| formula | symmetry | system | functional | remark | result |
|---|---|---|---|---|---|
| the aqueous equilibrium [Ge(OH)4] + C2H5NO2 ⇌ [Ge(C2H4NO2)(OH)3(H2O)] | - | ligand, in any protonation state: glycinate | r²SCAN-D4/SMD//B3LYP-D4 with no outer waters | not checked against measurements, and ωB97M-V/SMD's mean absolute error on binding constants is 8.1 log units | log Keq at 25 °C -2.1 |
| isolated K⁰–Te⁰ atom pair | - | CM-frame energies, classical scattering off the repulsive wall of the lowest electronic state found | scalar-relativistic MP2 | not checked against measurements | diffusion cross section at 100 eV 4.92 Å²; diffusion cross section at 300 eV 2.89 Å²; diffusion cross section at 1000 eV 1.44 Å²; diffusion cross section at 3000 eV 0.707 Å² |
| Ir(111), with a quarter layer of O in fcc hollows (2×2) | - | C atom (in C2H5Ga; bonded to 2 H, C and Ga) of reacted GaEt3 (split into C2H5Ga (on Ir and O), C2H5 (on O) and C2H5 (on Ir)), coverage 0.98 per nm² | PBEsol ΔSCF on r²SCAN+rVV10 geometries | not checked against measurements; other products may be lower | core-level C 1s binding-energy shift (relative to C bonded to 2 H, C and Ga in gaseous GaEt3, after adding the adsorbate-free surface's work function) -0.24 eV |
| gaseous Pd(O2CH)2 | - | name: bis(formato)palladium | ωB97X-D3(BJ) | - | ZPE 1.332 eV |
| a 2-atom Pt cluster on bare monoclinic HfO2(-111) | - | lowest form found, unreacted with the surface | r²SCAN+rVV10 | this method missed its lab check; rests on an intact structure that is metastable against reacting with the surface; a lower structure may have been missed | average adatom–adatom binding energy per atom of the cluster, isolated-adatom reference (positive = attractive) 0.78 eV; dissociation energy for loss of one atom as an isolated adatom 1.55 eV |
| Ir(111) (A1)/RuSi(110) (CsCl prototype) heterojunction | - | listed bottom to top, 13:7 surface-cell match, strain ≤ 1%, close-packed rows parallel | r2SCAN | an idealized interface | interlayer spacing between the lower Ir and the upper RuSi 2.20 Å; nearest-neighbor Ir-Si separation between the lower Ir and the upper RuSi 2.44 Å; nearest-neighbor Ir-Ru separation between the lower Ir and the upper RuSi 2.66 Å |
| As2Ir2La | P4/nmm | r2SCAN-relaxed structure | PBEsol + Boltzmann transport with a constant mean free path | not checked against measurements | three-axis average of the transverse orbital MR at a field-mean free path product of 100 T nm 1.8 %; three-axis average of the transverse orbital MR at a field-mean free path product of 1000 T nm 37 %; orbital magnetoresistance with field parallel to current (average of three axes, B times mean free path = 100 T nm) 0.60 %; orbital magnetoresistance with field parallel to current (average of three axes, B times mean free path = 1000 T nm) 12 % |
| the reaction CH3N(CH3)CH2CH2NCH3* → CH3N(CH3)CH2CH2NCH2* + H* on Ni/Si-terminated NiSi(111) | - | - | rev-vdW-DF2 | not checked against measurements | surface reaction energy ΔE, each adsorbate in its own cell -0.25 eV |